Computed values

We ran harmonic transition-state theory on RPBE//rev-vdW-DF2 on the decomposition of surface-bound IrCl₃ to surface-bound IrCl₂ and Cl on Ir(111) with 21.3 coadsorbed B atoms per nm² (slab cell with a surface area of 1.03 nm²) (remark: the surface itself rearranges; it may split as it lands; the barrier may be too high, as the path starts above the reactants' lowest state; the saddle has no imaginary mode on a rigid slab; the search may have missed a lower arrangement of the layer; may be too fast, as any rise to the separated fragments isn't counted) and found that its log₁₀ of the forward rate constant k$_f$ (s⁻¹) at 200 °C is 7.8, its log₁₀ of the forward rate constant k$_f$ (s⁻¹) at 300 °C is 8.6 and its log₁₀ of the forward rate constant k$_f$ (s⁻¹) at 400 °C is 9.2. When the reaction Rh(CH2CHCH2)* + O* → Rh(CH2CHCH)* + OH* on Rh(100) is calculated with harmonic transition-state theory on optB88-vdW//rev-vdW-DF2 (remark: the same calculation in rev-vdW-DF2 missed its lab check on barriers), the 200 °C forward rate constant per site at unit coverages, log10(k/s⁻¹) is 2.9, the 300 °C forward rate constant per site at unit coverages, log10(k/s⁻¹) is 4.6, the 400 °C forward rate constant per site at unit coverages, log10(k/s⁻¹) is 5.7 and the log10 k$_b$ (s⁻¹ per site, unit coverages) at 300 °C is 4.2. We ran harmonic transition-state theory on rev-vdW-DF2 on the reaction MoCp2Cl2* + Si* → MoCp2Cl* + SiCl* on Mo(110) precovered with 11.4 Si per nm² (lateral cell area: 1.75 nm²) (remark: this method missed its lab check on clean surfaces' barriers; the surface itself rearranges; may be too fast, as any rise to the separated fragments isn't counted) and found that its 200 °C forward rate constant per site at unit coverages, log10(k/s⁻¹) is 5.8, its 300 °C forward rate constant per site at unit coverages, log10(k/s⁻¹) is 7.2 and its 400 °C forward rate constant per site at unit coverages, log10(k/s⁻¹) is 8.2. When the reaction SiHCl$_3$* → SiHCl$_2$* + Cl* on Si-terminated CoSi$_2$(111) precovered with 6.3 CH$_2$CHCH$_2$ per nm² (lateral cell area: 1.12 nm²) is calculated with harmonic transition-state theory on rev-vdW-DF2 (remark: this method missed its lab check on clean surfaces' barriers; the surface itself rearranges; the search may have missed a lower arrangement of the layer; the barrier may be too low, as DFT didn't follow the whole path), the log₁₀ of the forward rate constant k$_f$ (s⁻¹) at 200 °C is -24.4, the log₁₀ of the forward rate constant k$_f$ (s⁻¹) at 300 °C is -18.0, the log₁₀ of the forward rate constant k$_f$ (s⁻¹) at 400 °C is -13.5 and the log10 of the unblocked reaction probability per gas-surface encounter at 300 °C (no blocking by the layer) is -30.6. We ran harmonic transition-state theory on optB88-vdW//rev-vdW-DF2 on (CH$_3$)$_3$CNH$_2$* + O* → CH$_3$C(CH$_2$)(CH$_3$)NH$_2$* + OH* over Ru(0001) at an O precoverage of 9.8 per nm² (lateral cell area: 1.02 nm²) (remark: the same calculation in rev-vdW-DF2 missed its lab check on clean surfaces' barriers; may be too fast, as any rise to the separated fragments isn't counted) and found that its 200 °C forward rate constant per site at unit coverages, log10(k/s⁻¹) is -5.4, its 300 °C forward rate constant per site at unit coverages, log10(k/s⁻¹) is -2.4 and its 400 °C forward rate constant per site at unit coverages, log10(k/s⁻¹) is -0.2. We ran harmonic transition-state theory on r2SCAN+rVV10//rev-vdW-DF2 on the reaction MoO2Br2* → MoOBr2* + O* on Si-terminated tetragonal MoSi2(112) precovered with 19.4 Mo per nm² (1.24 nm² cell) (remark: the same calculation in rev-vdW-DF2 missed its lab check on clean surfaces' barriers; the surface itself rearranges; an adsorbed state may be short-lived; it may split as it lands; the barrier may be far too high, as the path may not begin at the reactant's lowest pose; may be too fast, as any rise to the separated fragments isn't counted) and found that its log₁₀ of the forward rate constant k$_f$ (s⁻¹) at 200 °C is -0.2, its log₁₀ of the forward rate constant k$_f$ (s⁻¹) at 300 °C is 2.1 and its log₁₀ of the forward rate constant k$_f$ (s⁻¹) at 400 °C is 3.8. When the reaction cod* → cyclo[CH2CH2CHCHCH2CHCHCH]* + H* on Al/Cu-terminated θ-CuAl2(101) (cod: 1,5-cyclooctadiene) is calculated with harmonic transition-state theory on r2SCAN+rVV10//rev-vdW-DF2 (remark: the same calculation in rev-vdW-DF2 missed its lab check on barriers), the log₁₀ of the forward rate constant k$_f$ (s⁻¹) at 200 °C is 5.8, the log₁₀ of the forward rate constant k$_f$ (s⁻¹) at 300 °C is 6.9, the log₁₀ of the forward rate constant k$_f$ (s⁻¹) at 400 °C is 7.8, the log10 k$_b$ (s⁻¹ per site, unit coverages) at 300 °C is 5.0 and the log10 of the reactive sticking probability at 300 °C is -3.7.